Simulation summary

Compound	Space group	Case	Theory	Remark	Result	experimental value
Zr6BSb2	No. 189	-	TM	-	density of states within about 0.4 eV of the Fermi level 0.476 states/eV per atom	-
Zr3AlN2	P63/mmc	O substituting for N, 1 in 12	OFR2	-	density of states within about 0.4 eV of the Fermi level 0.399 states/eV per atom	-
Cu3Pt4	No. 139	-	GGA-PBEsol	-	lowest optical phonon at the zone centre (negative if imaginary) 54.13 cm⁻¹	-
SnGaMn	-	(001) slab, thickness ≈ 12 Å, Zn substituted for the outermost Sn	HISS	doubtful	work function 4.0 eV	-
RuB2 (ruthenium diboride)	No. 59	Be at the Ru position (Be_{Ru}), 1 out of 8	LDA	doubtful: it includes the strain energy of another functional's geometry	substitution energy 2.2 eV	-
CoFe3Mn	No. 44	(100) slab, 6.0 Å thick film	SCAN+rVV10	-	density of states within about 0.2 eV of the Fermi level 0.894 states/eV per atom; spin polarisation near the Fermi level -49.81 %; largest spin moment on one atom 3.791 μB	-
Al3Ga5P5As3	No. 6	Se at the P position (Se_{P}) (site 5 of 5), 1 out of 10	r²SCAN	-	lattice constant a 8.001 Å; lattice constant b 3.918 Å; lattice constant c 11.15 Å; mean distance from the doped site to its 4 nearest neighbours 2.536 Å; change in volume per atom 1.094 %	-
CaMgTi2O6	R3	neutral O vacancy (4-fold site), 40-atom cell, from the pure elements	SevenNet-0 (machine-learned potential)	-	formation energy 5.5 eV	-
Ga2YLaO6	No. 155	-	HSE	-	density 6.770 g/cm³; mean distance to the nearest neighbour 2.035 Å; lattice constant a 5.473 Å; lattice constant c 13.14 Å; mean distance from La to its 3 nearest neighbours 2.360 Å; mean distance from Y to its 3 nearest neighbours 2.238 Å	-
MoTa3	No. 51	(001) slab, 9.2 Å thick film	HSE	-	work function 5.0 eV	-
CaPt3Al2	P6/mmm	-	HSEsol	-	density of states within about 0.4 eV of the Fermi level 0.238 states/eV per atom	-
B2AsP	No. 115	neutral B-site vacancy (V_{B}), 32 atoms per supercell, pure elements as reference	LDA	doubtful: it includes the strain energy of another functional's geometry	formation energy 3.0 eV	-
Sn2SrSe3	No. 26	-	MS1	doubtful: it includes the strain energy of another functional's geometry	formation energy -0.9 eV/atom	-
MoHfSb	No. 139	-	r²SCAN	-	density of states within about 0.4 eV of the Fermi level 0.284 states/eV per atom	-
Sc8C5	No. 12	Zr at the Sc position (Zr_{Sc}) (site 2 of 3), 1 out of 16	r²SCAN+SOC	-	substitution energy -0.2 eV	-
NiMg2O3	No. 164	(11-20) slab, 4.5 Å thick film	r²SCAN+rVV10	-	largest spin moment on one atom 1.252 μB	-
FeBa3Sb2O6	No. 164	-	GGA-PBEsol	not the ground state	elastic constant C13 36.35 GPa; elastic constant C33 175.5 GPa; elastic constant C44 31.86 GPa; largest spin moment on one atom 3.498 μB; Poisson's ratio (Hill average) 0.306; longitudinal speed of sound in a polycrystal 4.442 km/s	-
Ga4NiCo2Ir	No. 166	(11-20) slab, 4.1 Å thick film	HSE	-	work function 4.9 eV	-
Cu3Ir	No. 194	-	r²SCAN	-	lattice constant a 5.189 Å; lattice constant c 4.204 Å	-
ZnMg3O4	No. 44	Cd at the Zn position (Cd_{Zn}), 1 out of 4	HSE	-	calculated widest gap near the Fermi level 3.617 eV; calculated gap between filled and empty levels 3.617 eV	-
ZnGeP2 (zinc germanium phosphide)	No. 5	-	HSE	-	calculated band gap 0.9 eV	ZnGeP2 (chalcopyrite, I-42d): band gap = 2.2 eV (0 K, direct)
BiInO3 (bismuth indate)	No. 62	Si at the Bi position (Si_{Bi}), 1 out of 8	HSE	-	calculated widest gap near the Fermi level 3.402 eV; calculated gap between filled and empty levels 0.000 eV	-
Ga4NiRh2La	No. 166	neutral Ga-on-Ni antisite defect (Ga_{Ni}), simulation box of 32 atoms	r²SCAN	-	density of states within about 0.4 eV of the Fermi level 0.465 states/eV per atom	-
ZnPd4Sc5	No. 123	-	PET-MAD-S 1.6 (machine-learned potential)	-	shear modulus (Hill average) 37.91 GPa; Young's modulus (Hill average) 100.1 GPa; elastic constant C11 136.9 GPa; elastic constant C12 71.13 GPa; elastic constant C13 72.36 GPa; elastic constant C33 131.0 GPa	-
Ag5Pt7	No. 12	-	HSE	doubtful: it includes the strain energy of another functional's geometry	formation energy -0.1 eV/atom	-
Nb2Ta2As7P	No. 1	-	GGA-PBEsol	-	bulk modulus 146 GPa	-
Au2Pt2Mg7	No. 44	Li at the Mg position (Li_{Mg}) (next to 1 Au, 8 Mg and 3 Pt), 7.14% Li-doped	GGA-PBEsol	-	density of states within about 0.4 eV of the Fermi level 0.337 states/eV per atom	-
TaK3SeTe3	No. 160	-	r²SCAN0	-	calculated widest gap near the Fermi level 2.934 eV; calculated gap between filled and empty levels 2.934 eV	-
PtAgHg3Cu3	Pmmm	-	HSE	doubtful: it includes the strain energy of another functional's geometry	energy of mixing from PtHg4Cu3 and PtAg4Cu3 in the Pmmm structure -9.510 meV/atom	-
WNb2SiGe	No. 26	-	GGA-PBEsol	-	longitudinal speed of sound in a polycrystal 6.089 km/s; transverse speed of sound in a polycrystal 3.416 km/s; elastic Debye temperature 454.1 K	-
GaLa2Te	No. 63	-	MS-PBEl	-	density of states within about 0.4 eV of the Fermi level 0.757 states/eV per atom	-
AuRh4Ti3	No. 166	(10-10) slab, 5.0 Å thick film	PET-OMAD-S (machine-learned potential)	-	surface energy 2.0 J/m2	-